Calculated properties

Formula; Theory; Specific interfacial energy [J m-2]
HfZn₂ contact on InAs(001); DFT-r2SCAN; 0.29
IrSn2 on InAs(110); DFT-r2SCAN; 0.70
MoSi₂ contact on Si(111), with segregated S; DFT-r2SCAN; 1.44
PtSi contact on GaN(10-10); DFT-r2SCAN; 0.96
Sm contact on GaSb(001); DFT-r2SCAN; -3.09
Ta contact on 4H-SiC(0001); DFT-r2SCAN; 0.94
MgGa₂ contact on Ge(001); DFT-r2SCAN; 0.54
MoNi₃ contact on 6H-SiC(000-1); DFT-r2SCAN; 1.55
AuCu₃ contact on c-BN(001); DFT-r2SCAN; 5.04
VRh₃ contact on H-terminated diamond(110); DFT-r2SCAN; 1.38
CuTe contact on AlGaAs₂(110); DFT-r2SCAN; 0.71
PdAs₂ contact on Ge(001); DFT-r2SCAN; 0.80